Calculated properties

[r²SCAN] CsAlAs2Se4S (space group P1): theoretical band gap = 1.97 eV
[r²SCAN] Nb3VO10 (space group P-4): density = 4.29 g/cm³, E_compound − E_competing phases = 39 meV per atom, cohesive energy = 6.51 eV per atom
[r²SCAN] zinc-blende beryllium sulphide: density = 2.36 g/cm³, E_compound − E_competing phases = -1222 meV per atom, cohesive energy = 4.60 eV per atom; vs measured: density 2.37 g/cm³ (cubic, theoretical density), cohesive energy 200.8 kcal/mol (zincblende)
[GGA-PBEsol] Zr4NiGe(310) (space group I422), spin-unpolarized: work function = 3.85 eV
[r²SCAN] InGa3Ge2S2 (space group P2221), (102) surface: E_surf = 0.65 J/m²
[r²SCAN] NaTaN2 (space group P-62m): shear modulus G = 15 GPa, elastic modulus = 43 GPa
[r²SCAN] NaMgHf2AuB5 (space group P-3m1): density = 8.61 g/cm³, cohesive energy = 5.69 eV per atom, DOS(EF) = 0.135 per eV per atom
[HSE] Si9O17 (space group Immm): theoretical minimum direct band gap = 6.89 eV